DFT results

A neutral Cu-on-Co antisite (4-fold site) in Y2CuCo3Ge4 (space group P-4m2) (30-atom cell, from the pure elements) was studied in r²SCAN (remark: doubtful), where its formation energy equals -0.2 eV.
The neutral Zn vacancy (site 5 of 6) in CdZn<sub>3</sub>S<sub>3</sub>Se (space group P3m1) (48-atom supercell, elemental reference states) was studied in r²SCAN, where its formation energy equals 4.2 eV.
A neutral Zr-on-Hf antisite (site 3 of 3) in Hf5ZrRu6 (space group Cmmm) (36-atom cell, from the pure elements) was studied in HSE06 (remark: doubtful: it includes the strain energy of another functional's geometry), where its formation energy equals 0.3 eV.
Within PBEsol, a neutral V_{In} center in InZr4SiC2 (space group P-6m2, #187) (relative to the pure elements, supercell of 32 atoms) is found to have a formation energy of 2.8 eV.